| compound | case | theory | remark | result |
|---|---|---|---|---|
| amorphous SiO2 with a surface OH density of 4.1 nm⁻² | C atom (in a molecule with no bond to the surface; bonded to 2 H and 2 C) of intact adsorbed Si(nPr)(OMe)3, adsorbed at an areal density of 0.69/nm² | PBEsol ΔSCF on r²SCAN+rVV10 geometries | not checked against measurements; one small patch, and a learned potential made the glass; the surface is metastable, as it has a lower form | core-level C 1s binding-energy shift (relative to C bonded to 2 H and 2 C in gaseous Si(nPr)(OMe)3) -0.57 eV |
| Ru(0001) with one hcp-bound O atom per four top-layer Ru atoms (2×2 periodicity) | C atom (bonded to H and 2 C, and to Ru of the surface; one of 6 alike) of intact adsorbed benzene, adsorbed at an areal density of 0.99/nm² | r²SCAN ΔSCF on r²SCAN+rVV10 geometries | not checked against measurements | core-level C 1s binding-energy shift (relative to C bonded to H and 2 C in gaseous C6H6, after adding the adsorbate-free surface's work function) -0.96 eV; initial-state part of the C 1s shift (relative to C bonded to H and 2 C in gaseous C6H6, after adding the adsorbate-free surface's work function) 1.88 eV; final-state (screening) part of the C 1s shift (relative to C bonded to H and 2 C in gaseous C6H6, after adding the adsorbate-free surface's work function) -2.84 eV |